alpha-Al2O3 (R-3c), silicon-hafnium pair (Si_Al–Hf_Al), charge +1, spin 1/2, about C3 symmetry, nucleus: Al with 6 O at 1.80 to 2.10 Å, 2.94 Å from the atom with the most spin, mean of 3 alike; DD-PBE0 on HSE06 geometries (remark: this charge is never the stable one); quadrupole coupling eQVzz/h of ²⁷Al: -5.24 MHz; net spin on the atom (in its Voronoi cell): -0.001 electrons
wurtzite AlN (P63mc), Sc on Al's site next to a vacancy of Al, charge 0, spin 3/2, about Cs symmetry, nucleus: Al with 4 N at 1.88 to 1.89 Å, 1.89 Å from the atom with the most spin, mean of 2 alike; hybrid DFT (HSE06); quadrupole coupling eQVzz/h of ²⁷Al: 3.22 MHz; field-gradient asymmetry η: 0.55; net spin on the atom (in its Voronoi cell): 0.004 electrons; net s spin on the atom (in its PAW sphere): -0.003 electrons; net p spin on the atom (in its PAW sphere): -0.003 electrons; net d spin on the atom (in its PAW sphere): 0.005 electrons